Sc10Ga3Bi3 (P-62m), neutral O interstitial, 32-atom cell, from the pure elements / r2SCAN / defect formation enthalpy ΔH<sub>f</sub>: -6.0 eV
CrTiN (P4/nmm, #129), neutral Ti<sub>Cr</sub>, 24-atom cell, from the pure elements / HSE06 (remark: doubtful: it includes the strain energy of another functional's geometry) / defect formation enthalpy ΔH<sub>f</sub>: -1.2 eV
SnAu<sub>2</sub>S<sub>2</sub>Te (Cmc2<sub>1</sub>, #36) / PBEsol / ρ: 7.275 g/cm3 / mean distance to the closest neighbouring atom: 2.396 angstrom / cell length a: 11.70 angstrom / b: 7.892 angstrom / unit-cell edge length c: 6.966 angstrom / average bond length from Au to its 4 closest atoms: 2.890 angstrom
ordered AlAs<sub>0.5</sub>Sb<sub>0.5</sub>(11-20) surface (P3m1, #156), 10.4 Å film / PBEsol / surface energy per unit area: 0.6 J m⁻²
Al<sub>3</sub>Ni<sub>5</sub> (Cmmm, #65) / PBEsol+DMFT / maximum long-time d-shell magnetic moment in the paramagnetic phase: 0.075 Bohr magnetons / maximum short-time (τ = 0) d-shell moment: 0.989 Bohr magnetons / ratio of the quasiparticle effective mass to the band mass: 1.294
Ga<sub>3</sub>Y(10-11) surface (R-3m, #166), 10.4 Å film / WC / workfunction: 3.6 eV
IrFeRuSi (F-43m, #216) / HSE06 / magnetic moment per atom: 1.2 μB/atom
Sn<sub>2</sub>CoTa<sub>6</sub> (P31m, #157), neutral H<sub>i</sub>, 27-atom cell, from the pure elements / PBEsol / defect formation enthalpy ΔH<sub>f</sub>: -0.2 eV
Pt<sub>3</sub>S<sub>4</sub>Te<sub>2</sub>(010) surface (C2/m, #12), 11.3 Å film / mBEEF / density of states N(E) averaged over approximately E<sub>F</sub> ± 0.2 eV: 0.378 states/eV per atom
WCr<sub>3</sub>Ta<sub>4</sub>N<sub>4</sub> (I4mm, #107) / PBEsol / density of states N(E) averaged over approximately E<sub>F</sub> ± 0.4 eV: 0.344 states/eV per atom / polycrystalline shear modulus in the Voigt-Reuss-Hill approximation: 188.6 GPa / Young's modulus (Voigt–Reuss–Hill average): 475.0 GPa / highest phonon frequency at q = 0 for the cell used in the calculation: 604.2 1/cm / ΔE<sub>mix</sub> vs. P4/nmm TaCrN and P4/nmm TaWN: 5.905 meV atom⁻¹ / ν<sub>VRH</sub>: 0.259
ordered RuPdSb<sub>0.25</sub>As<sub>0.75</sub> (P-43m, #215) / r2SCAN / average volume per atom: 16 A^3/atom
NiLaSi<sub>2</sub>, (11-20)-cut slab, about 8 Å thick (on the ordered crystal's own axes), with Y for the outermost La / HSE06 / calculated bandgap energy: 0.0 eV
Bi<sub>2</sub>Te<sub>2</sub>S (P-1, #2), neutral Te<sub>Bi</sub> (6-fold site), 30-atom cell, from the pure elements / r2SCAN (remark: doubtful: it includes the strain energy of another functional's geometry) / defect formation enthalpy ΔH<sub>f</sub>: 0.8 eV
VMo<sub>2</sub>Se<sub>5</sub>Te (Cm, #8) / PBEsol+DMFT / maximum long-time d-shell magnetic moment in the paramagnetic phase: 0.455 Bohr magnetons / maximum short-time (τ = 0) d-shell moment: 1.873 Bohr magnetons / ratio of the quasiparticle effective mass to the band mass: 1.351
ordered CaSe<sub>0.8</sub>Te<sub>0.2</sub>(001) surface (I4/m, #87), 6.0 Å film / PBEsol+D3 / electron affinity: 2.3 eV
RbK2SnSb3 (Cm), (010) surface, 8.6 Å film / LDA / ionisation energy: 3.2 eV